Computed values

r2SCAN meta-GGA run on Zr2Zn2In in Cmmm finished: bulk resistivity at room temperature = 37 uOhm cm
an optimally tuned hybrid (PBE-based, with a spin-orbit correction) run on AgZnGaS₃ in Cm, #8 finished: calculated optimally tuned hybrid-functional separation between the lowest direct gap and the fundamental gap = 0.04 eV
r2SCAN meta-GGA run on CaSi2O5 in P-1 finished: ionisation energy of a hydrogen-like donor = 104.6 meV, effective donor Bohr radius aD = 7.5 Å, static relative permittivity εr screening a point charge = 9.3
r2SCAN meta-GGA run on Ga₄Al₂O₉ in P3̄c1, #165 finished: high-frequency dielectric constant ε∞ (r2SCAN) = 3.66
HSE06 hybrid DFT run on elpasolite Cs2NaYBr6 in Fm-3m finished: calculated min. direct gap = 5.45 eV, calculated energy gap including spin-orbit interaction = 5.33 eV
r2SCAN meta-GGA run on CeRhZn2 in Cmcm, (111) surface finished: workfunction = 3.2 eV
r2SCAN meta-GGA run on Ba7Sn(BO3)6 in R-3, (4-3-11) surface (remark: may be polar) finished: specific surface energy = 0.9 J m⁻²
r²SCANh run on Ba₃BiNbO₈ in R3m, #160, non-spin-polarized finished: heat of formation = -2.5 eV atom⁻¹